{"formula": "Hf6AlGaN2", "sg": "Amm2, no. 38", "xc": "DFT-PBEsol", "volume [Å³/atom]": 16.1}
{"formula": "MgZnPbSnTe4", "sg": "P2/m", "xc": "DFT-r2SCAN", "volume [Å³/atom]": 29.2}
{"formula": "TaNbN2", "sg": "Pmma, no. 51", "xc": "DFT-r2SCAN", "volume [Å³/atom]": 10.6}
{"formula": "In2Al4P3Bi3", "sg": "P3m1, no. 156", "xc": "PET-OMAD-S (machine-learned potential)", "volume [Å³/atom]": 27.3}